crystal, space group, method, B0 [GPa]
VMoIrPt, Pmmm, r²SCAN, 299
GaAl5, Cmmm, r²SCAN, 87
monoclinic ScTeSe4, C2/m, r2SCAN+rVV10, 36
Mg4In5Ga, P4/mmm, r²SCAN, 48